compound  space group  system  method  result
Al7 Ga4 Zn1  P-3m1, no. 164  -  r2SCAN meta-GGA  resistivity times mean free path along worst axis 7.10 ×10⁻¹⁶ Ω m²
Ir4 V3 W1  Cmmm, no. 65  -  r2SCAN meta-GGA  net spin moment (with spin-orbit coupling) 0.67 μB per formula unit
Ag2 Ga1 Ge1 Sr1  Imm2, no. 44  -  r2SCAN meta-GGA  volume 21.8 Å³ per atom
Ba1 P4 Pd2  I4/mmm, no. 139  -  r2SCAN meta-GGA  field gradient Vzz (Ba) -6.93 ×10²¹ V/m²; field gradient's asymmetry (Ba) 0.00; quadrupole coupling size (Ba) 39.6 MHz; highest NQR line (Ba) 19.8 MHz; field gradient Vzz (P) 6.36 ×10²¹ V/m²; field gradient's asymmetry (P) 0.60
Cl6 Hg1 Mn1 Pb1  P-31c, no. 163  -  r2SCAN+U+rVV10 shifted to the HSE06 gap  onset of direct absorption at 1 per μm 3.61 eV; computed onset above band gap 0.13 eV; onset of direct absorption at 10 per μm 4.72 eV; direct absorption at 589 nm 0.00 per μm; efficiency of an ideal solar cell 0.5 μm thick by direct absorption 0.8 %
N6 Pm5 Sm1  C2/m, no. 12  -  r2SCAN shifted to the HSE06 gap  refractive index at long wavelengths 3.67; electronic permittivity 13.5; refractive index at 589 nm 2.72; birefringence at long wavelengths 0.001; birefringence at 589 nm 0.004; onset of direct absorption at 1 per μm 0.80 eV
Au3 Zn4  Immm, no. 71  -  r2SCAN meta-GGA  reflectance (450 nm) 67 %; reflectance (550 nm) 72 %; reflectance (633 nm) 80 %; reflectance (650 nm) 82 %
Al2 Cu1 La1 Zn1  Imm2, no. 44  -  r2SCAN meta-GGA  energy of formation -0.42 eV per atom
Y2NiPt3Ga4  P-4m2  -  r2SCAN meta-GGA  electrons per atom (filled shells, Y 4d) 1.9; band centre from the Fermi level (filled shells, Y 4d) -2.78 eV; electrons per atom (filled shells, Ni 3d) 8.8; band centre from the Fermi level (filled shells, Ni 3d) -1.91 eV; electrons per atom (filled shells, Pt 5d) 9.0; band centre from the Fermi level (filled shells, Pt 5d) -3.85 eV
C12H12N4O4Zn  P-1, no. 2  -  r2SCAN+rVV10  energy above hull 365 meV/atom; cohesive energy 4.78 eV/atom; density 1.74 g/cm³
Cr4 Sc1 W1  F-43m, no. 216  -  r2SCAN meta-GGA  interband ε2 (3 eV) 22; interband ε2 (5 eV) 9.5
Co3 Mn1 Y2  P63/mmc, no. 194  -  r2SCAN meta-GGA  field gradient Vzz (Co) 1.04 ×10²¹ V/m²; field gradient's asymmetry (Co) 0.72; quadrupole coupling size (Co) 10.5 MHz; highest NQR line (Co) 2.13 MHz
L10 PdPt  -  -  r2SCAN meta-GGA  permittivity at 633 nm (ε1) -24; permittivity at 633 nm (ε2) 21
La2Ir3AgSb4  P-4m2  -  r2SCAN meta-GGA  plasma frequency 3.70 eV; rms Fermi velocity 5.21 ×10⁵ m/s; resistivity times mean free path 19.7 ×10⁻¹⁶ Ω m²; lowest plasma frequency 2.11 eV; highest plasma frequency 4.28 eV; resistivity times mean free path along best axis 14.9 ×10⁻¹⁶ Ω m²
Sr2MgCu4Sn3  P-4m2  119Sn Mössbauer spectrum  r2SCAN meta-GGA  mean isomer shift against CaSnO3 or SnO2 1.80 mm/s
Na2CaP2S6·8H2O  C2/c, no. 15  -  r2SCAN+rVV10  field gradient Vzz (Ca) -1.39 ×10²¹ V/m²; field gradient's asymmetry (Ca) 0.99; quadrupole coupling size (Ca) 1.37 MHz; highest NQR line (Ca) 0.264 MHz; field gradient Vzz (P) 0.91 ×10²¹ V/m²; field gradient's asymmetry (P) 0.95
C36H24N6O8S4Zn2  P-1, no. 2  -  r2SCAN+rVV10  mean Bader basin volume (N) 15.5 Å³; mean Bader basin volume (H) 6.9 Å³; mean Bader basin volume (Zn) 9.4 Å³; mean Bader basin volume (C) 9.5 Å³; mean Bader basin volume (O) 15.9 Å³; mean Bader basin volume (S) 25.1 Å³
B2 La4 N5  C2/m, no. 12  -  r2SCAN meta-GGA  interband ε2 (3 eV) 4.8; interband ε2 (5 eV) 6.7
B2 Ni6 Zn1  Immm, no. 71  -  r2SCAN meta-GGA  resistivity times mean free path along worst axis 19.7 ×10⁻¹⁶ Ω m²
Cs2 Ge1 O13 P4  P-1, no. 2  -  r2SCAN shifted to the HSE06 gap  refractive index at long wavelengths 1.59; electronic permittivity 2.52; refractive index at 589 nm 1.60; birefringence at long wavelengths 0.022; birefringence at 589 nm 0.023; Abbe number 76
RbCuPtCl6  P312  -  r2SCAN+rVV10  mean electron mass 7.00 electron masses
Sc2P3N7  P-421m  -  r2SCAN meta-GGA  electron mass (in the ab plane) 1.1 m_e; electron mass (along c) 2.1 m_e
Sc2Zr3Sb3  P63/mcm  -  r2SCAN meta-GGA  field gradient Vzz (Sc) 0.16 ×10²¹ V/m²; field gradient's asymmetry (Sc) 0.00; quadrupole coupling size (Sc) 0.846 MHz; highest NQR line (Sc) 0.181 MHz; field gradient Vzz (Zr) -4.03 ×10²¹ V/m²; field gradient's asymmetry (Zr) 0.02
Cl6 Cs1 Re1  C2/c, no. 15  -  r2SCAN+rVV10  mean Bader basin volume (Cs) 34.7 Å³; mean Bader basin volume (Re) 12.4 Å³; mean Bader basin volume (Cl) 28.1 Å³